Calculated properties

* C15 NbCo2 (Fd-3m), Mg substituting for Nb, 1 in 8: DFT-PBEsol (remark: doubtful: the cells may be in different spin or electronic states, so their differences needn't come from the stated change) substitutional energy 0.6 eV
* rhombohedral magnesium scandium tungsten oxide (Mg2ScWO6) (R3), Li incorporated on the Mg sublattice (site 2 of 2), 1 in 8: DFT-PBEsol substitutional energy -0.2 eV
* triclinic Pb7S2Te5 (P-1), Al incorporated on the Pb sublattice (next to 6 Te), 1 in 14: optB86b-vdW (remark: doubtful: it includes the strain energy of another functional's geometry) substitutional energy 0.6 eV
* Chevrel phase CeMo6S8, Cr incorporated on the Mo sublattice, 1 in 12: r²SCAN-L (remark: doubtful: it includes the strain energy of another functional's geometry) substitutional energy 0.4 eV
* monoclinic magnesium rhodium boride (MgRh3B) (C2), Zn incorporated on the Mg sublattice, 1 in 6: hybrid DFT (HSE06) substitutional energy 0.6 eV
* hexagonal AlB2P3 (P63mc), Ga incorporated on the B sublattice (site 2 of 2), 1 in 16: r²SCAN+D3(BJ) substitutional energy 0.3 eV
* hexagonal iridium boride (IrB3) (P63/mmc), Al incorporated on the B sublattice (6-fold site), 1 in 54: DFT (r2SCAN) substitutional energy 2.1 eV
* monoclinic Cu2HgSnS3Te (Cm), P incorporated on the S sublattice (site 2 of 2), 1 in 12: hybrid DFT (HSE06) substitutional energy 1.4 eV
* hexagonal La-Ni-Bi compound LaNiBi (P63/mmc), P incorporated on the Bi sublattice, 1 in 12: hybrid DFT (HSE06) (remark: doubtful: it includes the strain energy of another functional's geometry) substitutional energy -1.3 eV
* orthorhombic Mg-La-Zn-In compound MgLa2Zn3In4 (C222), Ag incorporated on the In sublattice (site 2 of 3), 1 in 12: r²SCAN+rVV10+SOC substitutional energy 0.5 eV
* trigonal strontium iridium phosphide (SrIr2P2) (P32), Ru incorporated on the Ir sublattice (site 1 of 2), 1 in 18: DFT (LDA) (remark: doubtful: it includes the strain energy of another functional's geometry) substitutional energy 0.3 eV
* Mn7PdN2 (P4/mmm), Cl substituting for N, 1 in 8: DFT-PBEsol (remark: doubtful) substitutional energy 4.4 eV
* tetragonal AgGaS2, Lu incorporated on the Ag sublattice, 1 in 10: DFT-PBEsol substitutional energy -0.5 eV
* rhombohedral barium gallium nitride (Ba6Ga5N) (R-3c), Cd incorporated on the Ga sublattice (4-fold site), 1 in 10: hybrid DFT (HSE06) substitutional energy 0.6 eV
* tetragonal Ir-In compound IrIn3 (P42/mnm), Al incorporated on the In sublattice (8-fold site), 1 in 24: DFT-PBEsol substitutional energy -0.3 eV
* triclinic Ba-Zn-Ga compound Ba3Zn3Ga (P-1), Sr incorporated on the Ba sublattice (7-fold site), 1 in 12: DFT-PBEsol substitutional energy 0.0 eV
* cubic Ti-Ir-Co compound TiIrCo4 (F-43m), Cu incorporated on the Co sublattice, 1 in 16: DFT (r2SCAN) (remark: doubtful) substitutional energy 0.6 eV
* chalcopyrite MgGeP2, As incorporated on the Ge sublattice, 1 in 8: TM (remark: doubtful: it includes the strain energy of another functional's geometry) substitutional energy 1.5 eV
* hexagonal titanium selenide (Ti3Se4) (P63/m), Y incorporated on the Ti sublattice, 1 in 12: hybrid DFT (HSE06) (remark: doubtful: it includes the strain energy of another functional's geometry) substitutional energy -0.6 eV
* stannite Cu2HgGeS4, Cd incorporated on the Cu sublattice, 1 in 8: DFT (r2SCAN) substitutional energy 0.4 eV
* triclinic La6GeAs3S2 (P-1), Al incorporated on the As sublattice (site 2 of 2), 1 in 9: SG4 (remark: doubtful: it includes the strain energy of another functional's geometry) substitutional energy 3.7 eV
* orthorhombic calcium copper oxide (CaCu2O3) (Pmmn), Au incorporated on the Cu sublattice, 1 in 16: DFT (r2SCAN) substitutional energy 1.5 eV
* monoclinic Zr-Ti-Sn compound ZrTi6Sn4 (C2/m), Sb incorporated on the Sn sublattice (12-fold site), 1 in 12: DFT (r2SCAN) substitutional energy -0.5 eV
* LiNbO3-type ZnGeO3 (R3c), In substituting for Zn, 1 in 8: DFT (r2SCAN) (remark: doubtful) substitutional energy 1.6 eV
* orthorhombic ordered AlAs0.875Sb0.125 (Pmm2), Hg incorporated on the Al sublattice (site 6 of 6), 1 in 16: hybrid DFT (HSE06) (remark: doubtful: it includes the strain energy of another functional's geometry) substitutional energy 1.9 eV
* tetragonal Ca-Pt-Pd-Ga compound CaPtPdGa2 (I-4m2), Sn incorporated on the Ga sublattice, 1 in 10: DFT-PBEsol substitutional energy 0.4 eV
* Ag8Sn3 (C2/m), Sb substituting for Sn (next to 11 Ag and 1 Sn), 1 in 9: PET-OMat-S (machine-learned potential) substitutional energy 0.2 eV
* Ga2AlPSb2 (Cm), As substituting for Sb, 1 in 10: r²SCAN+D3(BJ) substitutional energy -0.5 eV
* trigonal palladium sulfide (Pd6S) (P-31c), Sn incorporated on the Pd sublattice, 1 in 36: DFT (r2SCAN) substitutional energy -0.8 eV
* hexagonal HfTi6SiC4 (P-6m2), Ag incorporated on the Ti sublattice (site 2 of 3), 1 in 24: DFT-PBEsol substitutional energy 3.0 eV
* ilmenite-type LiNbO3 (R-3), Sn substituting for Li, 1 in 8: DFT (LDA) (remark: doubtful: it includes the strain energy of another functional's geometry) substitutional energy 4.5 eV
* Ca2Ta2O7 (Fd-3m), Bi substituting for Ca, 1 in 8: MACE-MPA-0 (machine-learned potential) substitutional energy 4.8 eV